Computed values

Ni₅Mn in Cmmm, no. 65 by MEAM (force field) → K0 181 GPa
Nb₃WS₇Te in Pm, no. 6, at 4.5 GPa by HSE06 → computed Eg 0.00 eV
NiZn₇Pt in Fmm2, no. 42 by PBEsol → volume per atom 13.3 Å^3/atom
Tl₃RbI₄ in Cmmm, no. 65 by AM05 → Debye characteristic temperature from elastic data 96.35 K
Co₄TiZr₃Ge₄ in Pm, no. 6, under uniaxial strain of +1.6% in the [100] direction by r2SCAN → density of states N(E) averaged over approximately EF ± 0.4 eV 0.678 states/eV per atom, strain energy 2.335 meV per atom, longitudinal stress in uniaxial tension (+) or compression (−) 3.243 GPa
Au₃Sc₂Y in P4/mmm, no. 123 by PET-OMAD-S (machine-learned potential) → formation energy from the elements -0.84 eV per atom
Co2NiAgAl4 in Pmm2 by optB88-vdW → total magnetic moment per atom 0.00 μB per atom
Ti₁₀Si₆C in P3̄1m, no. 162 by r2SCAN → volume per atom 14.5 Å^3/atom
antimony phosphide (SbP) in C2/m, no. 12 by r2SCAN → volume per atom 27.8 Å^3/atom
AlRuNb₄C₂ in P6̄m2, no. 187 by PBEsol → volume per atom 13.9 Å^3/atom
MnNF in Pmn2₁, no. 31, at 2 GPa by PBEsol (remark: doubtful: it relaxed to a cell whose proportions differ from the given one's by over 8%) → total magnetic moment per atom 0.00 μB per atom
Ag₅Cu in Cmmm, no. 65, (001) plane strained biaxially by +1.5% by r2SCAN (remark: doubtful: the k-mesh, or the interpolation on it, may be too coarse) → density of states N(E) averaged over approximately EF ± 0.2 eV 0.273 states/eV per atom
Al₄GaN₂P₃ in I4̄m2, no. 119, under uniaxial strain of +1% in the [001] direction by HSE06 → volume per atom 15.8 Å^3/atom
TiV₄C₅ in R3̄m, no. 166, at 3 GPa by PBEsol → density of states N(E) averaged over approximately EF ± 0.2 eV 0.415 states/eV per atom
gamma-H₄NI by r2SCAN+D3(BJ) → volume per atom 13.2 Å^3/atom
Ti₂Zr₂CaSr₂BaO₁₂ in R3m, no. 160 by MACE-MPA-0 (machine-learned potential) → formation energy from the elements -3.29 eV per atom
Mo₂WS₂Se₄ in Cm, no. 8 by LDA → computed Eg 0.95 eV
Ir₇Ru in Fm3̄m, no. 225 by r2SCAN → density of states N(E) averaged over approximately EF ± 0.2 eV 0.933 states/eV per atom
dhcp aluminum, (0001) plane strained biaxially by +2.25% by PBEsol (remark: without LO-TO splitting) → highest optical phonon frequency at Γ 327 cm⁻¹
HfH₂Te₂ in C2/m, no. 12 by r2SCAN → computed Eg 0.00 eV
ZnPd₂Ag in Fm3̄m, no. 225 by HSEsol → density of states N(E) averaged over approximately EF ± 0.2 eV 0.130 states/eV per atom
AlGa₃N₃Sb in Pm, no. 6 by HSE06 (remark: doubtful: it includes the strain energy of another functional's geometry) → formation energy from the elements -0.34 eV per atom
HgN₆ in P2₁/c, no. 14, +1.5% equibiaxial strain in (100), other strain components zero by rev-vdW-DF2 → harmonic mean of the directional hole effective masses 2.572 m₀, strain energy 0.160 meV per atom, mean in-plane normal stress in the tension-positive convention 0.326 GPa
AlBN2 in P-4m2, +3% biaxial strain in the (110) plane by PET-OMat-S (machine-learned potential) → volume per atom 8.4 Å^3/atom
Cu₃Pt₂ in I4/mmm, no. 139 by HSE06 → lowest zone-center optical phonon frequency (negative if imaginary) 73.77 cm⁻¹
InRhRuTi in F4̄3m, no. 216 by PET-OMat-S (machine-learned potential) → Hill shear modulus 81.86 GPa, E_Hill 213.7 GPa, C11 283.8 GPa, C12 132.1 GPa, C44 86.15 GPa, ν (Hill average) 0.305
C₂₆H₁₀F₂N₄S₂ in P1̄, no. 2, at 4 GPa by rVV10 (remark: doubtful: the cell isn't fully relaxed) → computed direct gap Eg,dir 0.445 eV
La2AgAs2O in C2/m by PBEsol+D3(BJ) (remark: doubtful: the gap is so narrow that the bands may be crossed or inverted) → computed Eg 0.09 eV
Sr2Zn4GeSi3 in P-4m2, +2% biaxial strain in the (001) plane by sX-LDA → computed Eg 0.00 eV
Ag2CdGeTe3Se in Cm by r2SCAN → Debye characteristic temperature from elastic data 166.3 K
Cu₅Pt₃ in Cmmm, no. 65 by SevenNet-l3i5 (machine-learned potential) → K0 166 GPa
Pb₂PdLa in Cmcm, no. 63, in the unit cell of LaPdSn₂ by r2SCAN → average nearest-neighbor distance 2.829 Å, d_avg (Pb site to first-shell neighbours) 2.722 Å